A-type lanthana, Al–Hf defect pair (Al_La–Hf_La), charge +1, atom: O with 1 Al at 1.80 Å, 1 Hf at 2.12 Å and 2 La at 2.48 to 2.49 Å, 1.8 Å from the defect; r2SCAN; Bader charge of O (ground state): -1.49 e; change in the Bader charge of O (from the perfect crystal): -0.13 e
monoclinic HfO2(-111) hydroxylated to 2.3 bridged and 2.3 terminal OH groups/nm², O atom (in C3NiO3; bonded to C; one of 3 alike) of the adsorbed product of the step Ni(CO)4 → Ni(CO)3* + CO, adsorption density 0.76 nm⁻²; r2SCAN on r2SCAN+rVV10 geometries (remark: the product may have lower forms); Bader charge of O (ground state): -1.14 e; range of the initial-state O 1s shifts over the like atoms (highest less lowest): 0.11 eV
HfZrO4 in Pc, La on Zr's site next to N on O's site, polar orthorhombic phase, Hf and Zr in alternate (001) planes, charge +2, on the O site with 2 Hf at 2.04 to 2.13 Å and 1 Zr at 2.17 Å; r2SCAN; Bader charge of O (mean over 2 atoms 3.8 Å from the defect's centre): -1.33 e; Bader charge of O (one atom 4.1 Å from the defect's centre): -1.32 e; Bader charge of O (one atom 4.4 Å from the defect's centre): -1.32 e; Bader charge of O (one atom 4.6 Å from the defect's centre): -1.32 e; Bader charge of Zr (one atom 4.6 Å from the defect's centre): 2.68 e
hydroxylated bixbyite In2O3(111), with 3.4 bridging OH per nm², O atom (in C2H6InO; bonded to C and In; accepting an H bond from O) of the adsorbed product of the step O-InMe2* + H2O2 → O-InMe(OMe)* + H2O (earlier: InMe3 binds at O-H and loses Me as CH4), coverage 0.56 per nm²; r2SCAN on r2SCAN+rVV10 geometries (remark: the product may have lower forms); Bader charge of O (ground state): -1.21 e; Bader charge of O (with the core hole, counting its charge): -0.71 e; adsorbate's gain of Bader electrons with the core hole (which overstates the charge transfer): 0.19
GaN (10-10) face with all top gallium sites singly occupied by NH2 and all top nitrogen sites singly occupied by hydrogen, O atom (bonded to N of the surface) of reacted O3 (split into H2NO (with NH2 from the slab, with no bond to the surface) and O2 (on Ga)), adsorption density 1.01 nm⁻²; r2SCAN on r2SCAN+rVV10 geometries (remark: other products may be lower; less sure, as electrons probably drifted into a level that the hole pulls down); Bader charge of O (with the core hole, counting its charge): -0.29 e; adsorbate's gain of Bader electrons with the core hole (which overstates the charge transfer): 0.65
α-cristobalite SiO2(101) surface with 4.9 single silanol groups per nm², surface O atom (bonded to Si, and to Sb of the adsorbate; 0.3 Å below the adsorbate-free surface's top heavy atom) beside the adsorbed product of the step O-SbCl2* + Te(SiMe3)2 → O-SbCl(Te(SiMe3))* + SiMe3Cl (earlier: SbCl3 binds at O-H and loses Cl as HCl), adsorption density 0.61 nm⁻²; r2SCAN on r2SCAN+rVV10 geometries (remark: the product may have lower forms; less sure, as electrons probably drifted into a level that the hole pulls down); Bader charge of O (with the core hole, counting its charge): -0.86 e
cubic Y2O3 in Ia-3, Al on Y's site next to N on O's site, charge -1, on the Y site with 6 O at 2.25 to 2.33 Å; r2SCAN; Bader charge of O (one atom 5.0 Å from the defect's centre): -1.46 e; Bader charge of O (one atom 5.1 Å from the defect's centre): -1.47 e
divanadium nitride in P-31m, #162, diffusion of interstitial O, O adjacent to 4 V at the highest saddle for diffusion parallel to the (001) plane; r2SCAN; Bader charge of O: -1.23 e; Bader volume of O: 9.1 Å³
H-terminated Si(110) (one H per top-layer Si atom), O atom (in OH; bonded to H, and to Si of the surface; donating an H bond to O; one of 2 alike) of reacted H2O2 (split into 2 × OH (on Si)), adsorption density 0.80 nm⁻²; r2SCAN on r2SCAN+rVV10 geometries (remark: other products may be lower); Bader charge of O (ground state): -1.48 e; Bader charge of O (with the core hole, counting its charge): -1.06 e; adsorbate's gain of Bader electrons with the core hole (which overstates the charge transfer): 0.26; range of the initial-state O 1s shifts over the like atoms (highest less lowest): 0.20 eV
Ge(100)-(2×1) with one OH and one H coadsorbed on each dimer in a non-alternating arrangement along the row, O atom (in CHO; bonded to C, and to Ge of the surface) of reacted CO (turned into CHO2 (with OH from the slab, on Ge)), adsorption density 0.78 nm⁻²; r2SCAN on r2SCAN+rVV10 geometries (remark: other products may be lower); Bader charge of O (ground state): -1.20 e; Bader charge of O (with the core hole, counting its charge): -0.72 e; adsorbate's gain of Bader electrons with the core hole (which overstates the charge transfer): 0.43
bare (010)-oriented β-Ga2O3 surface, surface O atom (bonded to 2 Ga, and to Ga of the adsorbate; 0.4 Å above the adsorbate-free surface's top heavy atom) beside reacted GaEt3 (split into C4H10Ga (on O) and C2H5 (on Ga)), adsorption density 0.73 nm⁻²; r2SCAN on r2SCAN+rVV10 geometries (remark: the surface is metastable, as it has a lower form; other products may be lower); Bader charge of O (ground state): -1.28 e; Bader charge of O (with the core hole, counting its charge): -0.78 e
hydroxylated wurtzite ZnO(0001), with 5.6 bridging OH per nm², surface O atom (bonded to 2 Zn, and to Sn of the adsorbate; 0.2 Å above the adsorbate-free surface's top heavy atom) beside the adsorbed product of the step O-H* + Sn(iPr)(NMe2)3 → O-Sn(iPr)(NMe2)2* + HNMe2, coverage 0.92 per nm²; r2SCAN on r2SCAN+rVV10 geometries (remark: the slab has an unscreened polarization field; the product may have lower forms); Bader charge of O (ground state): -1.28 e; Bader charge of O (with the core hole, counting its charge): -0.80 e